scheelite-type KTcO4 in I41/a, +1.6% biaxial strain in the (001) plane; PBEsol; energy relative to the unstrained cell 0.593 meV/atom; mean in-plane stress, positive in tension 0.534 GPa
magnesium manganese selenide MgMnSe₂ in P-4m2, No. 115, ε_biax = +2% in the (001) plane, all other strains zero; PET-OMat-S (machine-learned potential); energy relative to the unstrained cell 6.222 meV/atom; mean in-plane stress, positive in tension 1.850 GPa
chalcopyrite As₂GeZn, biaxial ε∥ = +3%, (100) plane; SevenNet-0 (machine-learned potential); energy relative to the unstrained cell 7.181 meV/atom; mean in-plane stress, positive in tension 1.643 GPa
ruthenium iridium oxide RuIrO₄ in Pmn2₁, No. 31, biaxial ε∥ = +1.2%, (001) plane; MS1; energy relative to the unstrained cell 3.131 meV/atom; mean in-plane stress, positive in tension 4.070 GPa